r2SCAN run on 4H-SiC (P63mc, No. 186), S_Si defect, at a cubic (k) Si lattice site, total spin moment 1 μB in the +1 charge state and 0 μB in the 0 charge state (remark: the same atoms are lower as another defect; such values missed their lab check) finished: Franck–Condon shift dFC in charge state +1, from the geometry of charge state 0 = 0.40 eV, Huang–Rhys factor S for relaxation in charge state +1 from the geometry of charge state 0 = 6.1, ħΩ (charge +1, +1/0 configuration coordinate) = 58 meV, Franck–Condon shift dFC in charge state 0, from the geometry of charge state +1 = 0.37 eV, Huang–Rhys factor S for relaxation in charge state 0 from the geometry of charge state +1 = 5.6, ħΩ (charge 0, +1/0 configuration coordinate) = 58 meV
harmonic transition-state theory on r2SCAN+rVV10//rev-vdW-DF2 run on the reaction SiCl* → Cl* + Si* on Si-terminated C54-TiSi2(111) (remark: the same calculation in rev-vdW-DF2 missed its lab check on barriers; the surface itself rearranges) finished: base-10 logarithm of the per-site reverse rate constant in s⁻¹ at 300 °C and unit coverages = 8.0
PBEsol + defect scattering theory run on Ni2Al3 (P-3m1, No. 164), Co_i defect (remark: not checked against measurements; it's magnetic in only some functionals) finished: Δρ0,avg/c in the dilute limit = 14.2 μΩ cm per at.%
rev-vdW-DF2 run on a 3-atom Ag cluster on bare GaN(10-10), lowest form found, unreacted with the surface (remark: the same calculation in r2SCAN+rVV10 missed its lab check) finished: Eb/n relative to isolated adatoms (positive = attractive) = 0.53 eV, E_(N−1) + E1 − EN (adsorbed clusters and isolated adatom) = 0.58 eV, formation energy per atom relative to the bulk metal = 0.78 eV, per-atom atomisation energy of the adsorbed cluster into gas-phase atoms, leaving the clean slab = 1.99 eV
transition-state theory on rev-vdW-DF2//r2SCAN+rVV10 run on bare Ru(0001), reaction Ru(tmm)(CO)3 → C7H5O3Ru* + H* (by C-H scission; Ru(tmm)(CO)3 = tricarbonyl(trimethylenemethane)ruthenium) at a full inhibitor layer of ethanol (bound by EtOH → C2H5O* + ½ H2; 5.7 per nm²), 1.57 nm² cell, gas at 10 Pa (remark: not checked against measurements; an unconfirmed saddle; the inhibitors move aside, over an unknown barrier; with estimated vibrations) finished: Arrhenius activation energy at 250 °C, relative to the adsorbed state = 1.18 eV, lg(k/s⁻¹) for the reaction starting from the adsorbed state, 250 °C = 1.0, lg(k_rev/s⁻¹), T = 250 °C = 7.8, log10 of the reaction probability at 250 °C = -14.1
r2SCAN ΔSCF on r2SCAN+rVV10 geometries run on bare Ir(111), C atom (in CH3; bonded to 3 H, and to Ir of the surface) of the adsorbed product of the step GaMe3 → GaMe2* + Me*, coverage 0.98 per nm² (remark: not checked against measurements; the product may have lower forms) finished: C 1s XPS chemical shift vs. gas-phase Ga(CH3)3 (C bonded to 3 H and Ga) after adding the surface's pre-adsorption work function = -1.32 eV, initial-state part of the C 1s shift (relative to C bonded to 3 H and Ga in gaseous GaMe3, after adding the adsorbate-free surface's work function) = 1.53 eV, final-state (screening) part of the C 1s shift (relative to C bonded to 3 H and Ga in gaseous GaMe3, after adding the adsorbate-free surface's work function) = -2.85 eV
ωB97M-V//ωB97X-D3(BJ) run on gas-phase fragmentation of the RhClBr2⁻ anion to Br⁻ and neutral RhClBr (remark: not checked against measurements; a ground state's spin is unsure) finished: energy change on dissociation at 0 K = 2.48 eV
RPBE-D3//r2SCAN+rVV10 run on Si(OEt)4 adsorbed on bare rutile SnO2(110), coverage 0.78 per nm², intact (remark: not checked against measurements; depends on the slab's thickness; at best metastable, as a reacted form is lower in r2SCAN+rVV10) finished: adsorption energy, negative when adsorption is favourable = -2.00 eV
PBEsol run on monoclinic ZrO2 (P21/c) alloyed with Al and Ta at 6.25% and 6.25% of the metal sites, respectively, epitaxial constraint: polar phase (001), biaxial strain 0%, orientation of lowest energy for this phase, 1 SQS, Zr28Al2Ta2O64 (remark: not checked against measurements) finished: shortest lattice parameter of the pseudocubic cell = 5.012 Å, intermediate axis length of the pseudocubic unit cell = 5.257 Å, longest pseudocubic lattice parameter = 5.260 Å
CCSD(T) with measured sublimation enthalpies and rev-vdW-DF2's formation energy of the solid run on reaction Rh(acac)(CO)2(g) + 1/2 [AlCl3]2(g) + 2 H2(g) → RhAl(s) + CH3CCC(CH3)O(g) + 2 CO(g) + 3 HCl(g) + H2O(g), acac: acetylacetonate finished: change in enthalpy on reaction, ΔH, at 298 K = 3.83 eV
r2SCAN on HSE06 geometries run on MgO (Fm-3m), interstitial H next to interstitial H, charge -1, spin 1/2, about D2h symmetry, nucleus: O with 4 Mg at 1.90 to 2.04 Å and 2 H at 2.02 Å, 2.02 Å from the atom with the most spin, mean of 2 alike (remark: this charge is never the stable one) finished: electric quadrupole interaction constant eQV_zz/h of O-17 = 3.13 MHz, Voronoi atomic spin population ρ = 0.033 electrons
PBEsol run on C on O's site in a stack of amorphous Al2O3 between TaN(001) electrodes with 4.8 more O per nm², 2.1 Å from the electrode's outer plane at interface 1, at a site bonded to 2 Al + 1 Ta, 8.0×10¹³ per cm² (remark: one site in one model) finished: ΔN_Bader of the electrode due to the defect (positive for electrons gained) = -0.25, net Bader charge of the C atom = -1.73 e
ωB97M-V//ωB97X-D3(BJ) run on gaseous Ta(OMe)3, name: trimethoxotantalum finished: Ta(5d) character of the hole left by vertical ionisation = 58 %, Ta(6s) character of the hole left by vertical ionisation = 40 %, r_rms (ionized orbital, vertical ionization) = 1.7 Å
RPBE run on Hf at the Σ3 (112)[1-10] symmetric tilt grain boundary in bcc Mo, one solute atom per 0.73 nm² (remark: only its sign in r2SCAN was checked against measurements) finished: solute-induced change in the work of separation per solute atom in the Rice-Wang model, lowest-energy site on either fracture surface (negative = embrittling) = -0.50 eV
HISS + transition-state theory with r2SCAN prefactors run on H at an interstitial site in a-InGaZnO4, independent structural model 7 with 168 atoms (remark: a learned potential made the glass; the activation energy is too high, to judge by measurements) finished: Arrhenius activation energy of the defect diffusivity (q = +1, 100–400 °C) = 1.07 eV, log10 of the frequency factor D0 for diffusion in cm²/s, charge +1, 100–400 °C = -2.3
PBE0-D3(BJ) run on gaseous [Mo(OEt)5]2 (remark: a ground state's spin is unsure) finished: d_min(Mo-O), central atom to ligand = 1.872 Å, largest Mo-O separation between central Mo and a ligand O = 2.125 Å, intrinsic atomic orbital charge on the central Mo = 1.75 e, Bader partial charge on the Mo centre = 2.66 e, through-space distance between the two central atoms = 3.317 Å
PBEsol on rescaled r2SCAN geometries run on CoSi2 (Fm-3m), free-standing 0.75 nm thick (110) film, 4 atomic layers, with 5 H atoms/nm² adsorbed in an ordered layer on the top face, 300 K, current along [001] (remark: not checked against measurements) finished: width-normalized ballistic conductance at ΔEF = -0.2 eV = 4.76 G₀/nm, width-normalized ballistic conductance at ΔEF = -0.1 eV = 5.25 G₀/nm, width-normalized ballistic conductance at ΔEF = +0.1 eV = 4.42 G₀/nm, width-normalized ballistic conductance at ΔEF = +0.2 eV = 3.65 G₀/nm
ωB97X-D3(BJ) run on gaseous PtCl2(CO)⁺, doublet, cation of: carbonyldichloroplatinum finished: ZPVE = 0.303 eV, min. harmonic vib. freq. = 77 cm⁻¹, highest harmonic frequency ω_max = 2342 cm⁻¹
HSE06 run on HfZrO4 (Pc, No. 7), Rh_Hf defect, ordered alloy, ground-state structure in each charge state (remark: the supercell may bias an open shell's anisotropy; not checked against measurements) finished: algebraically smallest eigenvalue of Pij, the elastic dipole tensor, in the 0 charge state (positive if the crystal expands) = -5.5 eV, intermediate eigenvalue of the elastic dipole tensor in charge state 0 (positive for lattice expansion) = -2.0 eV, P1 in the 0 charge state (elastic dipole principal values ordered P1 ≥ P2 ≥ P3, positive for dilatation of the crystal) = 4.9 eV
HSE06 on r2SCAN geometries run on amorphous gallium-zinc oxide (5:1 Ga:Zn), O vacancy (charge +1; the missing O was bonded to 2 Ga and 2 Zn; nearest metals Ga at 2.0 Å, Ga at 2.1 Å, Zn at 2.5 Å, Zn at 2.7 Å and Ga at 3.1 Å) (remark: not checked against measurements; a learned potential made the glass; this form is never the stable one in HSE06) finished: In, Ga and H hyperfine-induced ESR width (SD of the full spectrum about its centre) = 164.6 mT, rms EPR linewidth ΔB_rms (whole pattern, In, Ga and H hyperfine structure, top-contributing nucleus left out) = 7.9 mT, spin-density participation ratio normalised to a cell of about 170 atoms = 0.025
r2SCAN run on non-crystalline In–Ga–Zn oxide with [In]:[Ga]:[Zn] = 5:1:6, Zn atom (bonded to 3 O; to 5 O without the defect; 3.47 Å from the defect) at interstitial H (charge -1; as a hydroxyl; nearest metals Zn at 2.4 Å, Zn at 2.5 Å, In at 2.6 Å, In at 2.6 Å and In at 3.1 Å) (remark: such values missed their lab check; a learned potential made the glass; it may ionize in a larger cell; metals trap two of the electrons, and in HSE06 such forms are almost never as stable as charge +1; includes a lasting rearrangement of the glass) finished: ⁶⁷Zn quadrupolar coupling constant C_Q = 51.0 MHz, quadrupolar asymmetry = 0.46
r2SCAN-D4//ωB97X-D3(BJ) run on gas-phase dissociative ionization e⁻ + FeMe2 → FeMe⁺ + CH3 + 2 e⁻ (remark: not checked against measurements) finished: thermodynamic threshold (T = 0 K) = 9.44 eV
transition-state theory on r2SCAN+rVV10 run on clean TiN(100), reaction Mo(NtBu)2(NMe2)2 → C12H29MoN4* + H* (by C-H scission, with the H going to the surface's N; Mo(NtBu)2(NMe2)2 = bis(tert-butylimido)bis(dimethylamido)molybdenum), 10 Pa gas pressure, 1.78 nm² cell (remark: this method missed its lab check on sticking probabilities; other bonds change too; with estimated vibrations) finished: log10 of the prefactor of the reaction from the adsorbed state in s⁻¹ at 250 °C = 13.6, lg(k/s⁻¹) for the reaction starting from the adsorbed state, 250 °C = -4.5
rev-vdW-DF2 run on AlMe2Cl adsorbed on Pt(111), with a quarter layer of O in fcc hollows (2×2), undissociated, 0.94 molecules/nm² (remark: not checked against measurements; at best metastable, as a reacted form is lower in r2SCAN+rVV10) finished: adsorption energy relative to ½ [AlMe2Cl]2 = -1.02 eV